Calculated properties

wurtzite AlN in P63mc, Ge on Al's site next to Ti on Al's site, charge -1, spin 1/2, about Cs symmetry, nucleus: N with 3 Al at 1.80 to 2.00 Å and 1 Ti at 1.88 Å, 1.88 Å from the atom with the most spin / HSE06 / ¹⁴N HFC principal value A_ii (lowest in magnitude) -3.60 MHz / ¹⁴N A-tensor eigenvalue of intermediate magnitude -3.72 MHz / ¹⁴N HFC tensor principal value of greatest magnitude -4.87 MHz / core spin-polarisation contribution to the ¹⁴N Fermi contact term 1.16 MHz